HSEsol+SOC predicts that the (110) facet of CaY2Se4 in No. 74 (8.7 Å thick) has an electron affinity of 3.29 eV.

SCAN gives the point defect Bi(Te) (site 2 of 2) in ordered GeS0.125Se0.625Te0.25 in No. 6 (sublattice concentration 1/4) (remark: doubtful: it includes the strain energy of another functional's geometry) a substitution energy of 1.40 eV.

WC gives the point defect V(O)^× in La3SeO3 in No. 148 (28-atom supercell, referenced to the pure elements) (remark: doubtful: it includes the strain energy of another functional's geometry) a defect formation energy of 6.41 eV.

DFT-PBEsol gives Cs2AlH4F in P4/mmm an elastic constant C44 of 17.49 GPa, a highest zone-centre vibration of the computed cell of 1491 cm⁻¹, an energy of mixing from Cs2AlF5 and Cs2AlH5 in the P4/mmm structure of 28.48 meV/atom, a Poisson's ratio (Hill average) of 0.225, a longitudinal speed of sound in a polycrystal of 3.495 km/s and a transverse speed of sound in a polycrystal of 2.082 km/s.

DFT-PBEsol predicts that the point defect Cd(Ag) in NaAgC2N2 in No. 166 (sublattice concentration 1/4) (remark: doubtful) has a net spin moment of the cell of 0.408 μB and a largest spin moment on one atom of 0.010 μB.

DFT-r2SCAN predicts that the point defect Ag(i)^× in Y4AuAg3 in No. 123 (32-atom supercell, referenced to the pure elements) (remark: doubtful) has a defect formation energy of 1.61 eV.

HSEsol gives a two-dimensional crystal of VSn2S2Se4 in No. 8 (1L nanosheet) a net moment of 0.11 μB per atom.

DFT-r2SCAN gives the (100) facet of ZrPd7As2 in No. 139 (6.1 Å thick) a mean distance to the nearest neighbour of 2.550 Å, a distance between the film's outermost nuclei of 4.146 Å and a shortest distance between two atoms of 2.466 Å.

DFT-r2SCAN predicts that ordered BaPdSe1.5S0.5 in No. 6 has a density of 5.604 g/cm³, a mean distance to the nearest neighbour of 2.632 Å, a lattice constant a of 6.507 Å, a lattice constant b of 5.764 Å, a lattice constant c of 6.577 Å and a β of the conventional cell of 114.7 °.

PET-OMat-S (machine-learned potential) gives the (100) surface of Zr2Co2Al in P4/mbm (6.9 Å film) a surface energy of 1.79 J/m².

DFT-r2SCAN predicts that the point defect Se(O) in Li2CuO2 in No. 12 (sublattice concentration 1/12) has a lattice constant a of 6.490 Å, a lattice constant b of 2.898 Å, a lattice constant c of 5.385 Å, a mean distance from the doped site to its 6 nearest neighbours of 2.295 Å and a change in volume per atom of 8.106 %.

r2SCAN+SOC gives ordered Sr1.5Ca0.5Zn in No. 123 a volume of 35.7 Å³ per atom.